compound	system	theory	remark	log10 of the backward rate constant in s⁻¹ (300 °C, per site at unit coverages)
elementary step MoO(OH)Br2* + * → MoOBr2* + OH* on Mo(321)	-	harmonic transition-state theory on r2SCAN+rVV10//rev-vdW-DF2	the same calculation in rev-vdW-DF2 missed its lab check on barriers; a pose with a barely broken bond is lower; further bonds break past the saddle	5.8
the reaction SiIN(CH3)2* → N(CH3)2* + SiI* on Si/Ti-terminated C54-TiSi2(131) (axes a < b < c)	-	harmonic transition-state theory on optB88-vdW//rev-vdW-DF2	the same calculation in rev-vdW-DF2 missed its lab check on barriers; the surface itself rearranges; the barrier may be far too high, as the path may not begin at the reactant's lowest pose	4.3
reaction Ru(cyclo[C(CHCH3)CHCHCHCH])(dmpd)* → Ru(dmpd)* + cyclo[C(CHCH3)CHCHCHCH]* on Ru(10-11)	dmpd: 2,4-dimethylpentadienyl	harmonic transition-state theory on r2SCAN+rVV10//rev-vdW-DF2	the same calculation in rev-vdW-DF2 missed its lab check on barriers; the barrier may be too low, as DFT didn't follow the whole path; the saddle is mainly another motion than the bond's breaking	0.1
elementary step CH3C* + * → CH2C* + H* on tetragonal MoSi2(112) with Si termination	-	harmonic transition-state theory on rev-vdW-DF2	this method missed its lab check on barriers; the surface itself rearranges	3.6